First-principles data

According to TASK, an O vacancy with added 2 H near the interface of amorphous HfO2 on amorphous SiO2 (model 2) (1.0 Å into the a-HfO2 from interface 1) (remark: one site in one model; a metastable level in HSE06; the passivant doesn't stay bonded at the defect; a nearby site is lower; a lower state of another sort isn't counted; the same calculation in HSE06 missed its lab check) has an E(+4/+3) − E_V, with E_V of amorphous HfO2 of 3.76 eV. At the TASK level, near-interfacial V_O defect containing 2 added H atoms, a-HfO2 on a-Al2O3 (0.1 Å into the a-Al2O3 from interface 1) (remark: one site in one model; one charge is only metastable; the passivant doesn't stay bonded at the defect; a nearby site is lower; a lower state of another sort isn't counted; the same calculation in HSE06 missed its lab check) shows an E(+3/+2) − E_V, with E_V of amorphous HfO2 of -0.62 eV.